DFT results

Calculations on ordered GaP0.5As0.5 [Pmn21] ((001)-plane biaxial strain: +2%) with GFN1-xTB (tight binding) yield a ΔE vs. the undeformed cell of 4.947 meV atom⁻¹ and an average in-plane normal stress (+ tensile, − compressive) of 1.700 GPa.
Calculations on AuCuSn2 [P-3m1] (+1.5% axial strain along [1-100] at fixed cross-section) with GGA-PBE yield a ΔE vs. the undeformed cell of 1.115 meV atom⁻¹ and a σ_uniaxial (tensile > 0) of 1.369 GPa.
With rev-vdW-DF2, we obtain for Ge3Si [P-4m2] (+2% uniaxial strain along [001], other dimensions held) a ΔE vs. the undeformed cell of 3.254 meV atom⁻¹ and a σ_uniaxial (tensile > 0) of 2.245 GPa.
Calculations on TbAl4 [Imma] (-3% biaxial strain in the (001) plane) with MACE-MPA-0 (machine-learned potential) yield a ΔE vs. the undeformed cell of 16.53 meV atom⁻¹ and an average in-plane normal stress (+ tensile, − compressive) of -4.823 GPa.
With AM05, we obtain for ordered Al0.75In0.25P [Amm2] (+2.25% axial strain along [100] at fixed cross-section) a ΔE vs. the undeformed cell of 4.966 meV atom⁻¹ and a σ_uniaxial (tensile > 0) of 3.115 GPa.
Calculations on ordered In0.25Ga0.5Al0.25Sb [R3m] ((11-20)-plane biaxial strain: +2%) with PBE+D3 yield a ΔE vs. the undeformed cell of 7.508 meV atom⁻¹ and an average in-plane normal stress (+ tensile, − compressive) of 1.851 GPa.
Calculations on shandite-type Pb2Rh3S2 ((0001)-plane biaxial strain: +1%) with MACE-MPA-0 (machine-learned potential) yield a ΔE vs. the undeformed cell of 1.939 meV atom⁻¹ and an average in-plane normal stress (+ tensile, − compressive) of 1.552 GPa.
With PBE+D3(BJ), we obtain for NbSSe [P-6m2] (+0.5% [1-100] uniaxial strain) a ΔE vs. the undeformed cell of 0.148 meV atom⁻¹ and a σ_uniaxial (tensile > 0) of 0.713 GPa.